Simulation summary

- Sc2Se [P63/mmc]: hybrid DFT (HSE06) DOS within ~0.4 eV of E$_{F}$ 1.058 states/eV per atom
- Y4HfZrC6 [C2/m]: OFR2 DOS within ~0.4 eV of E$_{F}$ 0.631 states/eV per atom
- Sn2Ge3 [I41], neutral Ge interstitial, 30-atom cell: optB88-vdW DOS within ~0.4 eV of E$_{F}$ 0.189 states/eV per atom
- Ti4SiC2As [P-6m2], neutral Si interstitial, 32-atom cell: DFT (r2SCAN) DOS within ~0.4 eV of E$_{F}$ 0.435 states/eV per atom
- YNb$_{2}$Al$_{4}$ [#139]: OFR2 (remark: doubtful: the average over energy may be far from the value at the Fermi level itself, and can even change the other way) DOS within ~0.4 eV of E$_{F}$ 0.593 states/eV per atom
- Pt$_{4}$Pd$_{3}$Al [#12], $\mathrm{Cd_{Al}}$, 1 of 4 replaced: r2SCAN+SOC DOS within ~0.4 eV of E$_{F}$ 0.955 states/eV per atom
- HfPdIn2 [P4/mmm], Ga substituting for In, 1 in 16: DFT (r2SCAN) DOS within ~0.4 eV of E$_{F}$ 0.381 states/eV per atom
- Ti$_{3}$CN$_{2}$ [#129]: DFT-PBEsol DOS within ~0.4 eV of E$_{F}$ 0.331 states/eV per atom
- Zr$_{5}$MnSb$_{3}$ [#193], $\mathrm{Nb_{Zr}}$ (8-fold site), 1 of 20 replaced: DFT-PBEsol DOS within ~0.4 eV of E$_{F}$ 0.771 states/eV per atom
- Ca$_{2}$InGa$_{3}$Al$_{4}$ [#115]: DFT (r2SCAN) DOS within ~0.4 eV of E$_{F}$ 0.249 states/eV per atom
- Hf3Ta2NbN6 [P3m1]: MVS DOS within ~0.4 eV of E$_{F}$ 0.272 states/eV per atom
- Ta$_{3}$Mo$_{2}$ [#139], $\mathrm{Mn_{Mo}}$, 1 of 10 replaced: hybrid DFT (HSE06) DOS within ~0.4 eV of E$_{F}$ 0.708 states/eV per atom